DFT results

Compound & Symmetry & Theory & Electron mass (along a) [m_e] & Electron mass (along c) [m_e] \\
\hline
CsCuScF$_{6}$ & Imma, no. 74 & r2SCAN & 8.6 & 30 \\